Computed values

1. low-temperature CrI<sub>3</sub>, 2D slab, 1 ML: rVV10 electron affinity χ 4.60 eV
2. trigonal strontium platinum tungsten oxide SrPtWO<sub>6</sub> (P312, trigonal), (11-20)-oriented surface, film 7.9 angstroms in thickness: r2SCAN (remark: doubtful: a missing or small moment may come from starting with too little spin, or none) electron affinity χ 5.76 eV
3. InSiTe<sub>3</sub>, Ga<sub>In</sub> in a sheet, on 1 of 6 sublattice sites: r2SCAN electron affinity χ 4.59 eV
4. cubic Cs<sub>2</sub>PoAt<sub>6</sub> (Fm-3m, cubic), (111)-oriented surface, film 13.8 angstroms in thickness: r2SCAN electron affinity χ 4.28 eV
5. monoclinic Ga<sub>4</sub>Se<sub>3</sub>S (C2/m, monoclinic), 2D slab, 3L: r2SCAN-L (remark: doubtful) electron affinity χ 3.70 eV
6. orthorhombic CsClF<sub>2</sub> (Pnnm, orthorhombic), (010)-oriented surface, film 7.6 angstroms in thickness: r2SCAN electron affinity χ 2.90 eV
7. monoclinic K<sub>2</sub>PbSSe (P2<sub>1</sub>/m, monoclinic), (010)-oriented surface, film 6.5 angstroms in thickness: MVS electron affinity χ 1.08 eV
8. monoclinic CdSnAsSb (Cc, monoclinic), (010)-oriented surface, film 9.0 angstroms in thickness: r2SCAN electron affinity χ 4.31 eV